Simulation summary

We ran r2SCAN on r2SCAN+rVV10 geometries on an F atom (in F5W; bonded to W) of the adsorbed product of the step N-H* + WF6 → N-WF5* + HF on fully NH-covered TiN(111), with NH on the N sites that continue the bulk lattice (adsorbed at an areal density of 1.08/nm²) (remark: an idealized termination; the product may have lower forms; a charge-transfer final state, so the main line may lie higher) and found that its QTAIM charge of F in the presence of the core hole, including the hole's charge is 0.02 e and its change in adsorbate Bader electron population from the ground state to the core-hole state (overestimates electron transfer) is 0.82. We ran r2SCAN on r2SCAN+rVV10 geometries on an F atom (in F2Si; bonded to Si; one of 2 alike) of the adsorbed product of the step O-H* + O-SiF3* → (O)2SiF2* + HF (earlier: SiF4 binds at O-H and loses F as HF) on SiO₂ (amorphous, 4.1 surface OH per nm²) (adsorbed at an areal density of 0.69/nm²) (remark: one small patch, and a learned potential made the glass; the surface is metastable, as it has a lower form; the product may have lower forms) and found that its initial-state Bader charge of F (no core hole) is -0.82 e, its QTAIM charge of F in the presence of the core hole, including the hole's charge is 0.02 e, its change in adsorbate Bader electron population from the ground state to the core-hole state (overestimates electron transfer) is 0.15 and its initial-state F 1s CLS range over like atoms (max − min) is 0.34 eV. When an added fluorine atom in amorphous Ta₅₀C₂₅N₂₅ (in one cell, at the highest saddle of the easiest endless path, with nearby atoms Ta 2.10, Ta 2.16, N 2.23, N 2.25, Ta 2.40, Ta 2.57 Å away) is calculated with r²SCAN (remark: a learned potential made the glass), the Bader atomic charge q(F) is -0.81 e, the approx. partial volume V_F is 12.9 Å³ and the max. host atom displacement (N moves most) is 0.53 Å. When an F atom (in ClF; bonded to Cl) of reacted ClF3 (split into ClF2 (on In and O) and F (on In)) on clean (111) facet of bixbyite-structured In₂O₃ (adsorbed at an areal density of 0.56/nm²) is calculated with r2SCAN on r2SCAN+rVV10 geometries (remark: other products may be lower; less sure, as electrons probably drifted into a level that the hole pulls down), the QTAIM charge of F in the presence of the core hole, including the hole's charge is 0.09 e and the change in adsorbate Bader electron population from the ground state to the core-hole state (overestimates electron transfer) is 0.49. When an F atom (bonded to S; F-S 1.65 Å; one of 2 alike) of intact adsorbed SF4 on Ir(111), with a quarter layer of O in fcc hollows (2×2) (coverage 0.98 per nm²) is calculated with r2SCAN on r2SCAN+rVV10 geometries (remark: at best metastable, as a reacted form is lower), the initial-state Bader charge of F (no core hole) is -0.66 e, the QTAIM charge of F in the presence of the core hole, including the hole's charge is 0.01 e and the change in adsorbate Bader electron population from the ground state to the core-hole state (overestimates electron transfer) is 0.54. We ran r2SCAN on r2SCAN+rVV10 geometries on an F atom (bonded to Mo; one of 5 alike) of intact adsorbed MoF6 on OH- and NH-covered beta-phase Si₃N₄(0001) (6.0 and 6.0 per nm², respectively) (adsorbed at an areal density of 0.67/nm²) (remark: the surface is metastable, as it has a lower form; a bond of the surface opens; less sure, as electrons probably drifted into a level that the hole pulls down) and found that its QTAIM charge of F in the presence of the core hole, including the hole's charge is 0.04 e and its change in adsorbate Bader electron population from the ground state to the core-hole state (overestimates electron transfer) is 0.29. When a surface F atom (bonded to Hf, and to Hf of the adsorbate; 2.1 Å below the adsorbate-free surface's top heavy atom; one of 2 alike) beside intact adsorbed HfCl4 on a-HfO₂ with F coverage of 6.7 nm⁻² (adsorbed at an areal density of 0.84/nm²) is calculated with r2SCAN on r2SCAN+rVV10 geometries (remark: one small patch, and a learned potential made the glass; the surface is metastable, as it has a lower form; a bond of the surface opens), the initial-state Bader charge of F (no core hole) is -0.77 e, the QTAIM charge of F in the presence of the core hole, including the hole's charge is -0.03 e and the initial-state F 1s CLS range over like atoms (max − min) is 0.10 eV.